First-principles data

Crystal & Symmetry & Theory & net magnetic moment μ [μB/atom] \\
\hline
MnSrTeO6 & P312 & LDA+U & 0.33 \\